Simulation summary

The reaction O-H* + HfCp(NMe2)3 → O-Hf(C5H5)(NMe2)2* + HNMe2 (HfCp(NMe2)3 = (cyclopentadienyl)tris(dimethylamido)hafnium) at a full inhibitor layer of 1,2,4-triazole (bound by triazole + OH* → C2H2N3* + H2O; 3.4 per nm²), less one molecule per cell, on a-SiO2 with an OH site density of 4.1 sites/nm² (1.45 nm² supercell, gas pressure 10 Pa) was studied in transition-state theory on optB88-vdW//r2SCAN+rVV10 (remark: not checked against measurements; from a constrained structure, not a true saddle; one patch of a glass that a learned potential made; the slab has a lower form; with estimated vibrations), where its Arrhenius activation energy of the reaction from the adsorbed state (250 °C) equals 0.49 eV, its log10 of the rate constant of the reaction from the adsorbed state in s⁻¹ (250 °C) equals 5.5, its log10 of the reverse rate constant in s⁻¹ (250 °C) equals 0.7 and its log10 of the reaction probability per collision (250 °C) equals -3.3.
Within transition-state theory on optB88-vdW//r2SCAN+rVV10, the reaction N-H* + MoO2Cl2 → N-MoO2Cl* + HCl at a full inhibitor layer of benzenethiol (bound by PhSH + NH2* → C6H5S* + NH3; 3.4 per nm²), less one molecule per cell, on amorphous Si3N4 with 4.3 NH2 and 4.3 NH per nm² (1.16 nm² cell, gas at 10 Pa) (remark: not checked against measurements; its edge-sharing tetrahedra may be unusually reactive; one patch of a glass that a learned potential made; the slab has a lower form; with estimated vibrations) is found to have a Arrhenius activation energy of the reaction from the adsorbed state (400 °C) of 1.32 eV, a log10 of the rate constant of the reaction from the adsorbed state in s⁻¹ (400 °C) of 3.3 and a log10 of the reaction probability per collision (400 °C) of -5.7.